Simulation summary

DFT-r2SCAN run on CdZn4Se5 in R3m, No. 160 finished: strongest infrared line = 195 cm-1, strongest infrared line's intensity = 552 km/mol, total infrared intensity = 1728 km/mol, highest polar longitudinal frequency = 245 cm-1